{"compound": "monazite-type neodymium arsenate", "method": "r2SCAN", "distance to the next valence band [eV]": 0.00}
{"compound": "Sr2LaBiO6", "space_group": "C2/m", "method": "r2SCAN", "distance to the next valence band [eV]": 0.05}
{"compound": "wurtz-kesterite GeLi₂Se₄Zn", "method": "r2SCAN", "distance to the next valence band [eV]": 0.02}
{"compound": "C₉H₁₇B₉FeO₂", "space_group": "P1̄", "method": "r2SCAN+rVV10", "distance to the next valence band [eV]": 0.00}
{"compound": "Y3GeO5(OH)3", "space_group": "P21/m", "method": "r2SCAN", "distance to the next valence band [eV]": 0.02}
{"compound": "I₂K₂Rb₂S", "space_group": "I4/mmm", "method": "r2SCAN+rVV10", "distance to the next valence band [eV]": 0.00}
{"compound": "BrI₂RbSn", "space_group": "P2₁/m", "method": "r2SCAN+rVV10", "distance to the next valence band [eV]": 0.10}
{"compound": "AlBa₂O₅Sc", "space_group": "Cm", "method": "r2SCAN", "distance to the next valence band [eV]": 0.05}
{"compound": "C₁₂H₁₈Cl₂N₂PdS", "space_group": "P1̄", "method": "r2SCAN+rVV10", "distance to the next valence band [eV]": 0.05}
{"compound": "lithium orthoniobate", "space_group": "I4/mmm", "method": "r2SCAN", "distance to the next valence band [eV]": 0.00}
{"compound": "C₂₄H₈O₆", "space_group": "P2₁/c", "method": "r2SCAN+rVV10", "distance to the next valence band [eV]": 0.00}
{"compound": "BaAg8S5", "space_group": "P21/m", "method": "r2SCAN", "distance to the next valence band [eV]": 0.20}
{"compound": "IrNbO₆Sr₂", "space_group": "Fm3̄m", "method": "r2SCAN", "distance to the next valence band [eV]": 0.00}
{"compound": "Fr4Ca3H10", "space_group": "I4/mmm", "method": "r2SCAN", "distance to the next valence band [eV]": 0.00}
{"compound": "BeBi₂Fr₄", "space_group": "R3̄m", "method": "r2SCAN+rVV10", "distance to the next valence band [eV]": 0.21}
{"compound": "Al₂P₄Sr₃", "space_group": "C2/c", "method": "r2SCAN", "distance to the next valence band [eV]": 0.33}
{"compound": "MgO₅SiTi", "space_group": "P1", "method": "r2SCAN", "distance to the next valence band [eV]": 0.03}
{"compound": "CsHfO₃Rb", "space_group": "Cmcm", "method": "r2SCAN", "distance to the next valence band [eV]": 0.00}
{"compound": "AgAsO₃", "space_group": "C2/c", "method": "r2SCAN", "distance to the next valence band [eV]": 0.00}
{"compound": "As₃Ba₅H", "space_group": "P6₃/mcm", "method": "r2SCAN+rVV10", "distance to the next valence band [eV]": 0.45}
{"compound": "AsBaBiO₅", "space_group": "C2/m", "method": "r2SCAN", "distance to the next valence band [eV]": 0.15}
{"compound": "AlGaMgSeTe₃", "space_group": "P1", "method": "r2SCAN+rVV10", "distance to the next valence band [eV]": 0.03}
{"compound": "Cl₄FrOV", "space_group": "C2", "method": "r2SCAN+U+rVV10", "distance to the next valence band [eV]": 0.39}
{"compound": "O₃Rb₃SeV", "space_group": "P2₁/m", "method": "r2SCAN", "distance to the next valence band [eV]": 0.00}